DFT results

At the an optimally tuned hybrid (PBE-based, with a spin-orbit correction) level, PZT 50/50 (I4mm) shows an excess of the minimum direct energy gap over Eg as predicted by the optimally tuned hybrid of 0.46 eV.

According to an optimally tuned hybrid (PBE-based, with a spin-orbit correction), LiZn2BO4 (Pmc21) has an excess of the minimum direct energy gap over Eg as predicted by the optimally tuned hybrid of 0.11 eV.

According to an optimally tuned hybrid (PBE-based, with a spin-orbit correction), thallium chloride (Cmcm) has an excess of the minimum direct energy gap over Eg as predicted by the optimally tuned hybrid of 0.08 eV.

At the an optimally tuned hybrid (PBE-based, with a spin-orbit correction) level, delafossite CuInO2 (R-3m) shows an excess of the minimum direct energy gap over Eg as predicted by the optimally tuned hybrid of 0.94 eV.

According to an optimally tuned hybrid (PBE-based, with a spin-orbit correction), AlGeSe (R-3m) has an excess of the minimum direct energy gap over Eg as predicted by the optimally tuned hybrid of 0.34 eV.

At the an optimally tuned hybrid (PBE-based, with a spin-orbit correction) level, α-tellurium dioxide shows an excess of the minimum direct energy gap over Eg as predicted by the optimally tuned hybrid of 0.06 eV.

According to an optimally tuned hybrid (PBE-based, with a spin-orbit correction), SrTiCl6 (P1) has an excess of the minimum direct energy gap over Eg as predicted by the optimally tuned hybrid of 0.05 eV.

At the an optimally tuned hybrid (PBE-based, with a spin-orbit correction) level, Cu2BeSiS4 (I-42m) shows an excess of the minimum direct energy gap over Eg as predicted by the optimally tuned hybrid of 0.13 eV.

At the an optimally tuned hybrid (PBE-based, with a spin-orbit correction) level, Rb2PtH3I3 (P31m) shows an excess of the minimum direct energy gap over Eg as predicted by the optimally tuned hybrid of 0.20 eV.

According to an optimally tuned hybrid (PBE-based, with a spin-orbit correction), Rb3Au3As2 (R-3m) has an excess of the minimum direct energy gap over Eg as predicted by the optimally tuned hybrid of 0.03 eV.

According to an optimally tuned hybrid (PBE-based, with a spin-orbit correction), potassium hexafluoroiodate (R-3) has an excess of the minimum direct energy gap over Eg as predicted by the optimally tuned hybrid of 0.03 eV.

At the an optimally tuned hybrid (PBE-based, with a spin-orbit correction) level, Tl4BaV2O8 (I41/a) shows an excess of the minimum direct energy gap over Eg as predicted by the optimally tuned hybrid of 0.02 eV.